Calculated properties

Cs2U3(HPO3)4(PO4)2 (space group C2/m) was studied in r²SCAN+U, where its b-axis hole mass m_h,b equals 37 m₀.

Within r²SCAN+rVV10, moschelite (mercury(I) iodide) is found to have an effective mass of electrons of 0.21 m₀.

Cs2CoBr2F2 (space group C2/m) was studied in r²SCAN+U+rVV10 shifted to the HSE06 gap, where its RI at 589 nm (vibration direction 17° from a) equals 1.68, its 589 nm refractive index for polarization 13° off the c-axis equals 1.73 and its real part of the refractive index for E ∥ b at 589 nm equals 1.75.

Within r²SCAN+rVV10, C6H18CoHgN4S5Sb2 (space group P-1) is found to have a per-atom electron population of the occupied C(2p) states of 2.9, an occupied C 2p band center relative to the valence band maximum of -6.33 eV, a per-atom electron population of the occupied S(3p) states of 4.8 and an occupied S 3p band center relative to the valence band maximum of -2.16 eV.

La3In5 (space group Cmcm) was studied in r²SCAN, where its real part ε_1 of the complex permittivity for 633 nm light equals -1.8 and its imaginary dielectric function ε_2(633 nm) equals 18.

Within r²SCAN+rVV10, NaTl2Br3 (space group Immm) is found to have a V_zz(Na) of 0.64 ×10²¹ V/m², a Na quadrupolar asymmetry parameter η_Q of 0.37, a magnitude of C_Q(Na) of 1.61 MHz, a highest NQR transition frequency for Na of 0.825 MHz, a V_zz(Tl) of 4.75 ×10²¹ V/m² and a Tl quadrupolar asymmetry parameter η_Q of 0.41.

Within HSE, KLiMnSe2 (space group I-4m2) is found to have a computed minimum direct energy gap of 3.37 eV.

Within r²SCAN, TiVN (space group P2_1/c) is found to have a bare intraband plasma frequency ħω_p of 2.45 eV, a minimum principal-axis bare plasma energy ħω_p,min of 2.22 eV, a lowest plasmon excitation energy of 13.84 eV, an absorptance averaged over the solar spectrum in the opaque limit of 43 %, a visible light transmission (VLT) through a 10 nm film of 19 % and a width of the hyperbolic region of 0.00 eV.

Sr3Co2RhO9 (space group C2) was studied in r²SCAN+U, where its second-order elastic constant C44 equals 48.6 GPa, its second-order elastic constant C55 equals 46.9 GPa, its second-order elastic constant C66 equals 50.2 GPa, its second-order elastic constant C15 equals 26.7 GPa, its second-order elastic constant C25 equals -14.6 GPa and its second-order elastic constant C35 equals 14.0 GPa.

Y3CBi (space group Pm-3m) was studied in r²SCAN, where its ΔH_f equals -0.68 eV atom⁻¹.

Within HSE, trivanadium heptoxide (V3O7) (space group C2/c) is found to have a computed minimum direct energy gap of 2.20 eV.

Within HSE, Ag3TcCl7 (space group Cm) is found to have a computed electronic band gap of 2.02 eV.

Na5MnI8 (space group Cmmm) was studied in HSE, where its magnitude of the largest Mn magnetic moment within atomic spheres equals 4.32 Bohr magnetons.

Within r²SCAN, Mg2TiGeN4 (space group Pmn2_1) is found to have an average QTAIM atomic volume of Mg of 5.2 Å3, an average QTAIM atomic volume of Ti of 8.5 Å3, an average QTAIM atomic volume of Ge of 9.0 Å3 and an average QTAIM atomic volume of N of 17.1 Å3.

Within r²SCAN+rVV10, C20H18I2N2O6Pd (space group P-1) is found to have an a-axis hole effective mass of 1.4 m₀.

Within HSE, Cu2FeOCl2 (space group Cmc2_1) is found to have a magnitude of the largest Fe magnetic moment within atomic spheres of 3.20 Bohr magnetons.

Within r²SCAN+U+rVV10 shifted to the HSE06 gap, RbLiFe2Cl6 (space group P1) is found to have a refractive index in the long-wavelength limit of 1.70, an ion-clamped dielectric constant of 2.90, a n at 589 nm of 1.73, a Δn (long-wavelength limit) of 0.025, a 589 nm birefringence of 0.029 and an Abbe number of 34.

PdSn4S3 (space group Pm) was studied in r²SCAN+rVV10, where its interband part of Im ε(ω) at a photon energy of 3 eV equals 13 and its interband part of Im ε(ω) at a photon energy of 5 eV equals 9.0.

Within r²SCAN, Sr2NiAuP2 (space group P-6m2) is found to have a Sr 4d contribution to N(E_F) in states per eV per Sr atom of 0.11, a Ni 3d contribution to N(E_F) in states per eV per Ni atom of 0.78, an Au 5d contribution to N(E_F) in states per eV per Au atom of 0.069 and a P 3p contribution to N(E_F) in states per eV per P atom of 0.25.

La2FePtN (space group P4/mmm) was studied in r²SCAN, where its ⟨ε_2^inter⟩ (800–2500 nm) equals 22.

Li2CeS3 (space group C2/c) was studied in r²SCAN shifted to the HSE06 gap, where its refractive index in the long-wavelength limit equals 2.56, its ion-clamped dielectric constant equals 6.54, its n at 589 nm equals 3.00, its Δn (long-wavelength limit) equals 0.129, its 589 nm birefringence equals 0.233 and its optical absorption edge at 1 μm⁻¹ (direct transitions only) equals 2.31 eV.

Within r²SCAN+rVV10, BaAuSb (space group P6_3/mmc) is found to have a wavelength of the dip in R(λ) of 400 nm and a reflectance at the dip of 33 %.

Within r²SCAN, magnesium molybdate (MgMoO4) (space group Cmcm) is found to have a computed dE_g^dir/d ln V of 0.37 eV and an inverse volume compressibility of 61.0 GPa.

LaMg5Rh6 (space group Cmmm) was studied in r²SCAN, where its product of resistivity and electron mean free path along the least favourable axis equals 14.7 ×10⁻¹⁶ Ω m².

Within r²SCAN+rVV10, C13H17BO3 (space group P-1) is found to have a V_zz(B) of 2.91 ×10²¹ V/m², a B quadrupolar asymmetry parameter η_Q of 0.53, a magnitude of C_Q(B) of 2.85 MHz and a highest NQR transition frequency for B of 1.49 MHz.

Within HSE, Mn2FeTi3(PO4)6 (space group R3) is found to have a computed minimum direct energy gap of 1.09 eV.

Rb2Mg(CO3)2 (space group R-3m) was studied in r²SCAN shifted to the HSE06 gap, where its refractive index in the long-wavelength limit equals 1.60, its ion-clamped dielectric constant equals 2.57, its n at 589 nm equals 1.61, its Δn (long-wavelength limit) equals 0.141, its 589 nm birefringence equals 0.149 and its Abbe number equals 73.

Within r²SCAN+U, NbVO4 (space group P21/c) is found to have a closest Nb–O contact distance of 1.85 angstrom and a closest V–O contact distance of 1.93 angstrom.

Within r²SCAN+U, Mn2V3Sb(PO4)6 (space group P1) is found to have a fully spin-polarised energy range at the top of the valence band of 0.07 eV and a width of the fully spin-polarized energy window above the CBM of 0.11 eV.

RbMgCoCl5 (space group C2/c) was studied in r²SCAN+U+rVV10, where its average QTAIM atomic volume of Rb equals 27.0 Å3, its average QTAIM atomic volume of Mg equals 5.6 Å3, its average QTAIM atomic volume of Co equals 13.0 Å3 and its average QTAIM atomic volume of Cl equals 32.4 Å3.

Within r²SCAN, Zr6In5Al (space group Immm) (remark: metallic, and in good metals electrons carry most of the heat) is found to have a bulk/shear modulus ratio of 1.78, a longitudinal wave speed c_L of 4.91 km/s, a sound velocity v_T (shear mode) of 2.78 km/s, an average sound velocity of 3.09 km/s, a Debye characteristic temperature of 331 K and a glass limit of κ_lat of 0.75 W m-1 K-1.

Within r²SCAN, ScNi3B2 (space group Imma) is found to have a V_zz(Sc) of 2.33 ×10²¹ V/m², a Sc quadrupolar asymmetry parameter η_Q of 0.33, a magnitude of C_Q(Sc) of 12.4 MHz, a highest NQR transition frequency for Sc of 2.63 MHz, a V_zz(B) of 0.69 ×10²¹ V/m² and a B quadrupolar asymmetry parameter η_Q of 0.90.